First-principles data

At the PET-OMAD-S (machine-learned potential) level, KAgTe in P4/nmm shows a volume of 29.2 Å³ per atom. At the N12 level, In3BN3P in P3m1 (-1% biaxial strain in the (11-20) plane) (remark: without LO-TO splitting) shows a top optical phonon of 964 cm⁻¹.